First-principles data

According to HSE06 hybrid DFT, Hf substituting for Ti (6-fold site) in Ti5CuSb2 (space group I4/mcm) (10% Hf) has a density of states within about 0.4 eV of the Fermi level of 0.693 states/eV per atom.
At the PET-OMAD-S (machine-learned potential) level, Al_Ga in GaAgAu5 (space group P4/mmm, no. 123) (1 in 4) shows a substitution energy of -0.57 eV.
According to PET-OMat-S (machine-learned potential), the AlRuZr (10-10) surface (space group P-62m, no. 189) (8.4 Å film) has a surface energy of 1.64 J/m².
According to BEEF-vdW, the Ag5Au7 (010) surface (space group C2/m, no. 12) (13.0 Å film) has a density of states within about 0.2 eV of the Fermi level of 0.277 states/eV per atom.
At the r2SCAN+SOC level, the CuRh3 (11-20) surface (space group P-6m2, no. 187) (6.7 Å film) shows a work function of 4.61 eV.
At the DFT (PBEsol) level, a (110) film of RuTi (about 9 Å thick, with Al for the outermost Ti) shows a mean distance to the nearest neighbour of 2.550 Å, a height between the outermost atoms of 6.266 Å and a distance from a replaced site to the nearest atom of the rest of the film of 2.606 Å.
At the r2SCAN meta-GGA level, W_V (next to 4 Pt and 10 V) in PtV7 (space group I4/mmm, no. 139) (1 in 28) shows a substitution energy of 0.16 eV.
At the HSE06 hybrid DFT level, HgB4O7 (space group Pmn2_1, no. 31) shows a calculated widest gap near the Fermi level of 4.217 eV and a calculated gap between filled and empty levels of 3.555 eV.
At the DFT (PBEsol) level, Te_Cl in CdFrCl3 (space group P6_3/mmc, no. 194) (1 in 18) shows a substitution energy of 3.00 eV.
At the r2SCAN meta-GGA level, the (11-20) surface of Ru3Pt2Ni (space group P3m1) (4.1 Å film) shows a net magnetic moment of 0.57 μB per atom.
According to r2SCAN meta-GGA, D019 InTi3 (space group P6_3/mmc, no. 194) has a lattice constant a of 5.903 Å and a lattice constant c of 4.775 Å. In the lab, it shows a = 5.85 Å (Ni3Sn type).
According to GAM, the (100) surface of AgNbSe3 (space group Cmcm) (6.9 Å film) (remark: doubtful: it includes the strain energy of another functional's geometry) has a surface energy of 0.23 J/m².
According to DFT-LDA, a sheet of CrTe2I (space group C2/m, no. 12) (2 layers) has a largest spin moment on one atom of 3.493 μB.
At the HSE06 hybrid DFT level, the (110) surface of antifluorite Rb2O (space group Fm-3m) (19.0 Å film) shows a mean distance to the nearest neighbour of 2.837 Å, a distance between the film's outermost nuclei of 16.89 Å and a shortest distance between two atoms of 2.721 Å.
At the r2SCAN meta-GGA level, Co_Ru (next to 11 Cu and 1 Ru) in Cu8Ru3 (space group C2/m, no. 12) (1 in 9) shows a density of states within about 0.4 eV of the Fermi level of 0.712 states/eV per atom, a spin polarisation near the Fermi level of -30.63 %, a net spin moment of the cell of 13.14 μB and a largest spin moment on one atom of 1.987 μB.
According to r2SCAN meta-GGA, neutral La_Rh in Rh2La5Ge (space group Fmmm, no. 69) (32-atom cell, from the pure elements) has a formation energy of 2.93 eV.
At the r2SCAN meta-GGA level, Ir_Cu in Cu3N (space group Pm-3m, no. 221) (1 in 24) (remark: doubtful: the moment doesn't fit the electron count, so bands are partly filled on this k-mesh) shows a net spin moment of the cell of 1.111 μB and a largest spin moment on one atom of 0.497 μB.
According to DFT-LDA, W_Mo in Fe4MoMg (space group F-43m, no. 216) (1 in 4) (remark: doubtful) has a density of states within about 0.4 eV of the Fermi level of 1.135 states/eV per atom, a spin polarisation near the Fermi level of -7.88 %, a net spin moment of the cell of 23.32 μB and a largest spin moment on one atom of 1.617 μB.
According to HSEsol, the AgAuMn (100) surface (space group I4mm, no. 107) (6.6 Å film) has a calculated band gap of 0.00 eV.
According to DFT (PBEsol), the ZnNiPt2 (100) surface (space group I4/mmm, no. 139) (5.8 Å film) has a net magnetic moment of 0.18 μB per atom.
According to r2SCAN meta-GGA, rhombohedral CrLaO3 has a largest spin moment on one atom of 2.743 μB. As measured, CrLaO3 (perovskite, Pnma) has an ordered moment of 2.8 μB (for Cr).
At the HSE12 level, Pd_Si (site 6 of 8) in 24R-SiC (3.12% Pd) (remark: doubtful: the step to a band edge, which was taken from another method's bands, may not hold here) shows a calculated gap between filled and empty levels of 0.409 eV.
According to HSE06 hybrid DFT, the In2Ti6O (10-10) surface (space group P-3m1, no. 164) (20.3 Å film) has a work function of 4.13 eV.
At the TASK level, Cu2SiSeTe2 (space group Cmc2_1, no. 36) shows a hole mass (harmonic mean over directions) of 0.544 m_e.
According to rev-vdW-DF2, Nb3Ni2 (space group I4/mmm) has a density of states within about 0.2 eV of the Fermi level of 0.973 states/eV per atom.
According to HSE12s, a (001) film of HfCdF6 (about 8 Å thick) has a calculated smallest direct gap of 8.151 eV.
At the rVV10 level, ScHf3Te8 (space group C2/m) (remark: without LO-TO splitting) shows a highest zone-center phonon frequency of 211 cm⁻¹.
According to r2SCAN+SOC, Au substituting for Ag (site 1 of 3) in Ag6Cu (space group I4/mmm) (1 in 30) has a density of states within about 0.4 eV of the Fermi level of 0.262 states/eV per atom.
At the DFT (PBEsol) level, Zr5HfN6 (space group P-62m, no. 189) shows a volume of 12.8 Å³ per atom.
At the vdW-DF3-opt2 level, V9Cu (space group Cmmm) shows a density of states within about 0.2 eV of the Fermi level of 1.397 states/eV per atom.
According to r2SCAN+rVV10, GaAl3Te10 (space group Cm, no. 8) has an energy of mixing from Ga2Te5 and Al2Te5 in the Cmc21 structure of 0.011 meV/atom.
At the SG4 level, Au3Pt2Ba (space group P6/mmm, no. 191) shows a volume of 20.2 Å³ per atom.